Computed values

| formula | system | theory | remark | result |
|---|---|---|---|---|
| amorphous SiO2 with 4.1 OH per nm² | reaction O-H* + O-Ni(iPr-amd)* → (O)2Ni* + HiPr-amd (later ligand exchange; following O-H* + Ni(iPr-amd)2 → O-Ni(iPr-amd)* + HiPr-amd; the grafted Ni is bonded to one O of the surface; iPr-amd = N,N'-diisopropylacetamidinato), 1.45 nm² cell | HSE06-D3(BJ)//r2SCAN+rVV10 | not checked against measurements; may be largely strain; one patch of a glass that a learned potential made | reaction energy with products at infinite separation 2.26 eV; ΔEr to the adsorbed product state, prior to desorption -0.47 eV; energy needed to release the adsorbed product into the gas phase 2.72 eV |
| amorphous InGaO_x (In/Ga = 2/1) | O atom (neighbours In at 2.09 Å (which has 4 O), In at 2.11 Å (6 O), In at 2.29 Å (5 O), In at 2.49 Å (7 O); 2.86 Å from the defect) at an O vacancy holding two H (charge 0; as two H on metals; the missing O was bonded to 2 In and 2 Ga; nearest metals In at 1.9 Å, Ga at 2.1 Å, In at 2.1 Å, Ga at 2.9 Å and Ga at 3.4 Å) | HSE06 on r2SCAN geometries | such values missed their lab check; a learned potential made the glass; includes a lasting rearrangement of the glass | nuclear quadrupole coupling constant C_Q of ¹⁷O 2.16 MHz; EFG asymmetry parameter η 0.11 |
| the gas-phase protolysis WHBr4 + H2 → WH2Br3 + HBr | - | transition-state theory with Eckart tunneling on ωB97M-V//ωB97X-D3(BJ) (ωB97X-V for some structures) | this method missed its lab check on rates; strong spin-orbit coupling is left out | log₁₀ reaction probability per collision (100 °C, high-pressure limit) -15.2; log₁₀ reaction probability per collision (200 °C, high-pressure limit) -12.7; log₁₀ reaction probability per collision (300 °C, high-pressure limit) -11.0; log₁₀ reaction probability per collision (400 °C, high-pressure limit) -9.8 |
| gas-phase dissociative electron attachment e⁻ + La(NHMe)3 → La(NHMe)2⁻ + NHMe | - | PBE0-D3(BJ)//ωB97X-D3(BJ) | not checked against measurements | minimum energy thermochemically required for the reaction at 0 K 2.94 eV |